r2SCAN gives a (101)-oriented tetragonal Y4Cu2AuSb8 surface in I-42m (remark: on (101), with the saddle 0.23 eV below the gas) a r²SCAN barrier height E_b for dissociative chemisorption of gaseous H2O of 0.00 eV. r2SCAN predicts that a (111)-oriented orthorhombic RhInSb surface in Cmce (remark: on (111), O next to In, H to Rh) has a r²SCAN barrier height E_b for dissociative chemisorption of gaseous H2O of 0.33 eV, a r2SCAN H2O* dissociation barrier of 0.82 eV and a TS energy for H2O bond scission calculated with the r2SCAN meta-GGA of 0.329 eV. r2SCAN predicts that a (112)-oriented orthorhombic NdNiIn4 surface in Cmcm (remark: on (112), with the saddle 0.27 eV below the gas) has a r²SCAN barrier height E_b for dissociative chemisorption of gaseous H2O of 0.00 eV. the study of a molecule's splitting in DFT (r2SCAN, on a path from the gas that only a learned potential relaxed) gives the (101) surface of HfTi5C4 in C2/m (remark: on (101)) a r²SCAN barrier height E_b for dissociative chemisorption of gaseous H2O of 0.00 eV. r2SCAN predicts that a (101)-oriented tetragonal Nb2RuB2 surface in P4/mnc (remark: on (101), with the saddle 0.59 eV below the gas) has a r²SCAN barrier height E_b for dissociative chemisorption of gaseous H2O of 0.00 eV. r2SCAN predicts that a (210)-oriented orthorhombic VNiSi surface in Pnma (remark: on (210), with the saddle 0.05 eV below the gas) has a r²SCAN barrier height E_b for dissociative chemisorption of gaseous H2O of 0.00 eV. r2SCAN predicts that a (20-21)-oriented hexagonal LiNi6Si4 surface in P-6m2 (remark: on the NiSi side of (20−21), with the saddle 0.12 eV below the gas) has a r²SCAN barrier height E_b for dissociative chemisorption of gaseous H2O of 0.00 eV. r2SCAN gives a (112)-oriented tetragonal Ta5GeSi2 surface in I4/mcm (remark: on the Ta2Si side of (112), with the saddle 0.84 eV below the gas) a r²SCAN barrier height E_b for dissociative chemisorption of gaseous H2O of 0.00 eV. r2SCAN gives a (10-10)-oriented hexagonal YZr5 surface in P-62m (remark: on the Zr side of (10−10), with the saddle 0.73 eV below the gas) a r²SCAN barrier height E_b for dissociative chemisorption of gaseous H2O of 0.00 eV. the study of a molecule's splitting in DFT (r2SCAN, on a path from the gas that only a learned potential relaxed) predicts that a (130)-oriented orthorhombic Hf3SiC surface in Cmcm (remark: on (130)) has a r²SCAN barrier height E_b for dissociative chemisorption of gaseous H2O of 0.00 eV. r2SCAN predicts that a (01-12)-oriented rhombohedral Hf3Co8Ga surface in R3m (remark: on the HfGa side of (01−12), with the saddle 0.88 eV below the gas) has a r²SCAN barrier height E_b for dissociative chemisorption of gaseous H2O of 0.00 eV. r2SCAN gives a (121)-oriented tetragonal Hf5MoSi4 surface in P4/m (remark: on (121), with the saddle 1.12 eV below the gas) a r²SCAN barrier height E_b for dissociative chemisorption of gaseous H2O of 0.00 eV.